Relaxed structures from a DFT study of CO adsorbed on Ge(110), with one H on each top Ge atom

They can include metastable forms and reference structures, such as a clean host or a free molecule. Learned potentials proposed many of the starting structures, and made any amorphous part.

A slab (CGe60H24O), relaxed in r2SCAN+rVV10 with the first 24 atoms held:
86
Lattice="11.9997 0 0 0 11.3135 0 0 0 27" pbc="T T F"
H 2 0.518 5
H 6 0.518 5
H 10 0.518 5
H 0 3.724 5
H 4 3.724 5
H 8 3.724 5
H 2 6.175 5
H 6 6.175 5
H 10 6.175 5
H 0 9.381 5
H 4 9.381 5
H 8 9.381 5
Ge 2 1.414 6.253
Ge 6 1.414 6.253
Ge 10 1.414 6.253
Ge 0 2.828 6.253
Ge 4 2.828 6.253
Ge 8 2.828 6.253
Ge 2 7.071 6.253
Ge 6 7.071 6.253
Ge 10 7.071 6.253
Ge 0 8.485 6.253
Ge 4 8.485 6.253
Ge 8 8.485 6.253
Ge 2 -0.001 8.233
Ge 6 -0.001 8.233
Ge 10 -0.001 8.233
Ge 0 4.243 8.233
Ge 4 4.243 8.233
Ge 8 4.243 8.233
Ge 2 5.655 8.233
Ge 6 5.655 8.233
Ge 10 5.655 8.233
Ge 0 9.9 8.233
Ge 4 9.9 8.232
Ge 8 9.9 8.232
Ge 2.001 1.414 10.226
Ge 6 1.413 10.225
Ge 9.999 1.414 10.226
Ge 0 2.828 10.225
Ge 4.001 2.83 10.226
Ge 7.999 2.83 10.226
Ge 2 7.069 10.225
Ge 6 7.069 10.224
Ge 10 7.069 10.225
Ge 0 8.485 10.225
Ge 4 8.484 10.222
Ge 8 8.484 10.222
Ge 0 4.241 12.218
Ge 4.003 4.245 12.22
Ge 7.997 4.245 12.22
Ge 2 5.655 12.218
Ge 6 5.665 12.224
Ge 10 5.655 12.218
Ge 0 9.899 12.218
Ge 4 9.898 12.214
Ge 8 9.898 12.214
Ge 2.001 11.312 12.218
Ge 6 11.311 12.217
Ge 9.999 11.312 12.218
Ge 2.001 1.428 14.19
Ge 6 1.426 14.19
Ge 9.999 1.428 14.19
Ge 0 2.811 14.19
Ge 4.001 2.812 14.191
Ge 7.999 2.812 14.191
Ge 1.999 7.084 14.19
Ge 6 7.09 14.204
Ge 10.001 7.084 14.19
Ge 0 8.469 14.19
Ge 3.997 8.471 14.188
Ge 8.004 8.471 14.188
H 2.001 0.532 15.444
H 6 0.527 15.442
H 9.999 0.532 15.444
H 0 3.708 15.443
H 4.002 3.706 15.445
H 7.998 3.706 15.445
H 2 6.189 15.444
H 6 6.182 15.446
H 10 6.189 15.444
H 0 9.365 15.444
H 3.975 9.384 15.429
H 8.025 9.384 15.429
C 5.999 8.862 17.516
O 6.002 9.923 17.895

A slab (CGe60H24O), relaxed in r2SCAN+rVV10 with the first 24 atoms held:
86
Lattice="11.9997 0 0 0 11.3135 0 0 0 27" pbc="T T F"
H 2 0.518 5
H 6 0.518 5
H 10 0.518 5
H 0 3.724 5
H 4 3.724 5
H 8 3.724 5
H 2 6.175 5
H 6 6.175 5
H 10 6.175 5
H 0 9.381 5
H 4 9.381 5
H 8 9.381 5
Ge 2 1.414 6.253
Ge 6 1.414 6.253
Ge 10 1.414 6.253
Ge 0 2.828 6.253
Ge 4 2.828 6.253
Ge 8 2.828 6.253
Ge 2 7.071 6.253
Ge 6 7.071 6.253
Ge 10 7.071 6.253
Ge 0 8.485 6.253
Ge 4 8.485 6.253
Ge 8 8.485 6.253
Ge 2.001 -0.001 8.233
Ge 6 -0.001 8.233
Ge 10 -0.001 8.233
Ge 0 4.243 8.233
Ge 4.001 4.243 8.233
Ge 8 4.243 8.233
Ge 2.001 5.656 8.233
Ge 6 5.655 8.232
Ge 10.001 5.655 8.232
Ge 0.001 9.9 8.233
Ge 4 9.9 8.233
Ge 8 9.9 8.233
Ge 2.001 1.414 10.225
Ge 6.002 1.412 10.226
Ge 10 1.412 10.226
Ge 0 2.828 10.226
Ge 4.002 2.829 10.226
Ge 8.001 2.829 10.225
Ge 2.001 7.071 10.225
Ge 6.001 7.071 10.223
Ge 10.001 7.071 10.221
Ge 0.001 8.487 10.225
Ge 4.001 8.486 10.225
Ge 8.001 8.486 10.224
Ge 2.002 0.001 12.218
Ge 0.001 4.244 12.218
Ge 4.002 4.244 12.218
Ge 8.001 4.244 12.217
Ge 2.001 5.657 12.218
Ge 6.002 5.658 12.216
Ge 10.001 5.658 12.214
Ge 0.001 9.901 12.218
Ge 4.002 9.901 12.219
Ge 8.001 9.891 12.224
Ge 6.004 11.311 12.22
Ge 9.998 11.311 12.22
Ge 2.001 1.431 14.19
Ge 6.002 1.43 14.191
Ge 10 1.43 14.191
Ge 0 2.814 14.19
Ge 4.002 2.814 14.19
Ge 8.001 2.816 14.19
Ge 2.002 7.086 14.19
Ge 5.999 7.085 14.19
Ge 10.005 7.086 14.187
Ge 0.003 8.472 14.189
Ge 4.001 8.471 14.191
Ge 8.002 8.467 14.204
H 2.001 0.535 15.443
H 6.003 0.536 15.446
H 9.999 0.536 15.445
H 0 3.71 15.444
H 4.003 3.71 15.444
H 8.001 3.714 15.442
H 2.001 6.19 15.444
H 5.982 6.174 15.433
H 10.027 6.172 15.427
H 0.001 9.366 15.444
H 4.001 9.366 15.445
H 8.003 9.375 15.445
C 8.049 6.68 17.529
O 8.1 5.633 17.942

A slab (CGe60H24O), relaxed in r2SCAN+rVV10 with the first 24 atoms held:
86
Lattice="11.9997 0 0 0 11.3135 0 0 0 27" pbc="T T F"
H 2 0.518 5
H 6 0.518 5
H 10 0.518 5
H 0 3.724 5
H 4 3.724 5
H 8 3.724 5
H 2 6.175 5
H 6 6.175 5
H 10 6.175 5
H 0 9.381 5
H 4 9.381 5
H 8 9.381 5
Ge 2 1.414 6.253
Ge 6 1.414 6.253
Ge 10 1.414 6.253
Ge 0 2.828 6.253
Ge 4 2.828 6.253
Ge 8 2.828 6.253
Ge 2 7.071 6.253
Ge 6 7.071 6.253
Ge 10 7.071 6.253
Ge 0 8.485 6.253
Ge 4 8.485 6.253
Ge 8 8.485 6.253
Ge 2 -0.001 8.233
Ge 6 -0.001 8.233
Ge 10 -0.001 8.233
Ge 0 4.243 8.233
Ge 4 4.243 8.233
Ge 8 4.243 8.233
Ge 2 5.656 8.233
Ge 6 5.655 8.232
Ge 10 5.656 8.232
Ge 0 9.9 8.233
Ge 4 9.9 8.233
Ge 8 9.9 8.233
Ge 2 1.413 10.225
Ge 6 1.413 10.226
Ge 9.999 1.413 10.226
Ge 0 2.829 10.225
Ge 4 2.828 10.225
Ge 8 2.829 10.224
Ge 2 7.071 10.225
Ge 6 7.071 10.223
Ge 10 7.071 10.223
Ge 0 8.487 10.225
Ge 4 8.487 10.225
Ge 8 8.486 10.225
Ge 2 0 12.219
Ge 6.001 0 12.221
Ge 9.998 -0.001 12.221
Ge 0 4.243 12.218
Ge 4 4.243 12.218
Ge 8 4.243 12.217
Ge 2 5.656 12.218
Ge 6 5.656 12.214
Ge 9.999 5.657 12.215
Ge -0.001 9.9 12.22
Ge 4 9.901 12.219
Ge 8 9.896 12.221
Ge 2 1.431 14.191
Ge 6.001 1.432 14.192
Ge 9.998 1.431 14.192
Ge -0.001 2.814 14.19
Ge 4 2.814 14.191
Ge 8 2.818 14.192
Ge 2 7.086 14.19
Ge 5.998 7.085 14.186
Ge 10.001 7.084 14.188
Ge 0 8.47 14.191
Ge 3.999 8.47 14.19
Ge 8 8.467 14.195
H 2 0.534 15.444
H 6.002 0.535 15.446
H 9.998 0.535 15.445
H 0 3.711 15.443
H 4 3.712 15.444
H 8 3.718 15.443
H 2 6.189 15.444
H 5.989 6.178 15.432
H 10.01 6.176 15.434
H 4.002 9.364 15.445
H 7.999 9.369 15.443
H 11.998 9.364 15.445
O 8.101 7.155 17.724
C 7.758 6.085 17.814

A slab (CGe60H24O), relaxed in r2SCAN+rVV10 with the first 24 atoms held:
86
Lattice="11.9997 0 0 0 11.3135 0 0 0 27" pbc="T T F"
H 2 0.518 5
H 6 0.518 5
H 10 0.518 5
H 0 3.724 5
H 4 3.724 5
H 8 3.724 5
H 2 6.175 5
H 6 6.175 5
H 10 6.175 5
H 0 9.381 5
H 4 9.381 5
H 8 9.381 5
Ge 2 1.414 6.253
Ge 6 1.414 6.253
Ge 10 1.414 6.253
Ge 0 2.828 6.253
Ge 4 2.828 6.253
Ge 8 2.828 6.253
Ge 2 7.071 6.253
Ge 6 7.071 6.253
Ge 10 7.071 6.253
Ge 0 8.485 6.253
Ge 4 8.485 6.253
Ge 8 8.485 6.253
Ge 2 -0.001 8.234
Ge 0 4.244 8.231
Ge 4 4.244 8.231
Ge 8 4.244 8.233
Ge 2 5.656 8.232
Ge 5.999 5.656 8.233
Ge 10 5.656 8.233
Ge 0 9.9 8.233
Ge 4 9.9 8.233
Ge 8 9.9 8.232
Ge 6 11.312 8.232
Ge 9.999 11.312 8.232
Ge 2 1.413 10.226
Ge 5.999 1.412 10.225
Ge 9.999 1.412 10.225
Ge -0.001 2.828 10.221
Ge 4 2.828 10.222
Ge 7.999 2.828 10.225
Ge 1.999 7.071 10.224
Ge 5.999 7.072 10.225
Ge 10 7.072 10.225
Ge 0 8.488 10.226
Ge 3.999 8.488 10.227
Ge 7.999 8.486 10.224
Ge 2 0.006 12.226
Ge 4 4.244 12.212
Ge 7.999 4.243 12.217
Ge 11.998 4.243 12.212
Ge 1.998 5.655 12.216
Ge 5.999 5.657 12.218
Ge 9.999 5.657 12.217
Ge 0.001 9.901 12.221
Ge 3.997 9.9 12.222
Ge 7.999 9.898 12.218
Ge 5.999 11.311 12.218
Ge 9.999 11.312 12.218
Ge 1.998 1.44 14.2
Ge 6 1.429 14.188
Ge 9.998 1.43 14.189
Ge 4.003 2.817 14.184
Ge 7.999 2.813 14.189
Ge 11.993 2.819 14.186
Ge 1.998 7.081 14.191
Ge 5.998 7.084 14.192
Ge 9.999 7.085 14.19
Ge 0 8.467 14.192
Ge 3.998 8.467 14.193
Ge 7.998 8.468 14.19
H 5.996 0.535 15.443
H 10.001 0.535 15.443
H 4.022 3.728 15.427
H 7.998 3.709 15.443
H 11.973 3.731 15.426
H 1.998 6.18 15.442
H 5.998 6.187 15.444
H 9.999 6.188 15.443
H 0.001 9.362 15.446
H 3.996 9.362 15.447
H 7.999 9.365 15.443
H 1.999 0.544 15.453
O 1.803 3.089 17.622
C 2.359 4.058 17.764
